First-principles data

Crystal, System, Method, Remark, Result
reaction TaBr5(g) + 7/3 [AlI3]2(g) + 7 H2(g) → Al3Ta(s) + 5/3 AlBr3(g) + 14 HI(g), -, CCSD(T) with measured sublimation enthalpies and rev-vdW-DF2's formation energy of the solid, -, reaction enthalpy at 298 K 12.73 eV
a-InGaZnO₄ at a low density of 5.24 g/cm³, "Zn atom (bonded to 4 O; 3.29 Å from the defect) at an O vacancy (charge 0; the missing O was bonded to 2 Ga and 2 Zn; nearest metals Ga at 1.5 Å, Ga at 1.6 Å, Zn at 2.5 Å, Zn at 3.3 Å and Zn at 3.6 Å)", HSE06 on r²SCAN geometries, such values missed their lab check; a learned potential made the glass, quadrupole coupling C_Q of ⁶⁷Zn 42.2 MHz